Calculated properties

r²SCAN on HSE06 geometries gives a Cu dopant on a B site in cubic BN (charge -1, spin 1/2, about Cs symmetry, nucleus: Cu with 4 N at 1.81 to 1.82 Å, part of the defect and with the most spin) (remark: transition-metal guests' couplings missed their lab check; much of the isotropic part may be the PAW potential's error; the orbital term is left out, and may be large) an isotropic ⁶³Cu hyperfine coupling a of -161 MHz.
DD-PBE0 on HSE06 geometries predicts that the Ca–Cu complex (Ca_Al–Cu_i) in alpha-Al2O3 (space group R-3c) (charge +2, spin 1, about C1 symmetry, nucleus: Cu with 6 O at 1.87 to 1.92 Å and 1 Al at 2.27 Å, part of the defect and with the most spin) (remark: transition-metal guests' couplings missed their lab check; much of the isotropic part may be the PAW potential's error; the orbital term is left out, and may be large) has an isotropic ⁶³Cu hyperfine coupling a of -320 MHz.